Calculated properties

Compound, Case, Functional, Remark, Result
theta-Al₂O₃, "Niᵢ, in the lowest-energy configuration along its migration path", HSE06, not checked against measurements, lowest eigenvalue of the elastic dipole tensor in charge state 0 (positive for lattice expansion) 9.3 eV; intermediate eigenvalue of the elastic dipole tensor in charge state 0 (positive for lattice expansion) 16.7 eV; maximum eigenvalue of the elastic dipole tensor Pij for q = 0 (positive = expansive) 19.0 eV
monoclinic HfO₂, "V_O-Nb_Hf, lowest-energy configuration for each charge state", HSE06, not checked against measurements, "lowest principal value of the defect elastic dipole, q = +1, Fermi energy at the valence-band maximum (expansion positive) -8.1 eV; middle eigenvalue of the elastic dipole tensor, charge state +1, EF at the valence band maximum (positive for lattice expansion) -5.8 eV; highest principal component of the elastic dipole tensor, P_max (charge state +1, Fermi level at the valence band maximum, positive for expansion of the host) -1.6 eV"